## hydrogen adatom on a single layer of MoSi2N4 in vacuum, with no substrate
HSE06 hybrid DFT results
favored charge state with the Fermi energy at the gap centre: 1 e
most positive stable charge state: 1 e
most negative stable charge state: -1 e

## Ta2O5 glass, reaction Ta-O + H2 → Ta-H + H-O of one molecule with one Ta-O bond, at one 1.95 Å bond picked as typical, with the attacked Ta bonded to 6 O, and the leaving O to 2 Ta at an angle of 145° to the bond
transition-state theory on r2SCAN+rVV10 results
remark: not checked against measurements; a learned potential made the glass; other bonds change too; the search is unsure in glasses with a metal; reducing the cations instead may be far more favourable; the attacked bond doesn't fully break; a higher saddle may lie on the way; the search may have missed a lower form; no tunnelling or back reaction
log10 of the rate constant in s⁻¹ from the pre-reaction complex at 400 °C: 7.5
log10 of the reaction rate per bond in s⁻¹ at 400 °C, in equilibrium with the gas at 1 bar: -5.5
log10 of the rate constant in s⁻¹ from the pre-reaction complex at 900 °C: 9.4
log10 of the reaction rate per bond in s⁻¹ at 900 °C, in equilibrium with the gas at 1 bar: -0.6